DFT results

According to harmonic transition-state theory on RPBE//rev-vdW-DF2, the surface step Ru(acac)2(CO)2* → Ru(CH3C(O)CHC(CH2)O)(acac)(CO)2* + H* on a slab of Ru(0001) carrying 12.6 preadsorbed Si atoms per nm² (1.59 nm² cell, acac: acetylacetonate) (remark: the layer has a lower arrangement that the search missed; the search may have missed a lower arrangement of the layer; DFT didn't follow the whole path; may be too fast, as any rise to the separated fragments isn't counted) has a log10 of the reactive sticking coefficient at 300 °C of -30.0. At the harmonic transition-state theory on rev-vdW-DF2 level, the surface reaction BH3_ads → BH2_ads + H_ads on Mo(321) with 6.3 × 10¹⁴ cm⁻² of preadsorbed I (1.11 nm² cell) (remark: this method missed its lab check on clean surfaces' barriers; any barrier to entering the layer is left out) shows a log₁₀ of the reaction probability per gas-surface collision at 300 °C, without blocking by the layer of 0.0. At the harmonic transition-state theory on rev-vdW-DF2 level, the reaction H2O2* → OOH* + H* on Ir(111) precovered with 3.1 acac per nm² (1.61 nm² cell, acac: acetylacetonate) (remark: this method missed its lab check on clean surfaces' barriers; the layer has a lower arrangement that the search missed; the search may have missed a lower arrangement of the layer; any barrier to entering the layer is left out) shows a log₁₀ of the reaction probability per gas-surface collision at 300 °C, without blocking by the layer of -3.7.